DFT results

Calculations on diffusion of Ir along the Rh(111)–α-Al$_{2}$O$_{3}$(0001) coincidence boundary, Al$_{2}$O$_{3}$ being Al-terminated (3:1 surface unit cells, twist angle 30°, in-plane strain in Al$_{2}$O$_{3}$ of -2.2% and -2.2%) with DFT-r2SCAN (remark: this method missed its lab check; an idealized interface; the cell's two interfaces act on each other across the thin layer) yield a migration energy of the Ir–vacancy pair on Rh sites along [-101] of 2.31 eV and a migration energy of the Ir–vacancy pair on Rh sites along [1-21] of 2.31 eV.